{"formula": "zircon-type ZrSiO4", "case": "substitutional boron on the oxygen site", "xc": "DFT-r2SCAN", "Q_Bader(B), q = +5 [e]": 2.43, "Q_Bader(B), q = +3 [e]": 1.69, "Q_Bader(B), q = +2 [e]": 0.47, "Q_Bader(B), q = +1 [e]": -0.07, "Q_Bader(B), q = 0 [e]": -0.79, "Q_Bader(B), q = -1 [e]": -1.44}
{"formula": "zinc-blende ZnS", "sg": "F-43m", "case": "B on Zn's site", "xc": "DFT-r2SCAN", "remark": "this charge state isn't settled", "Q_Bader(B), q = +1 [e]": 1.42, "Q_Bader(B), q = -1 [e]": 0.81}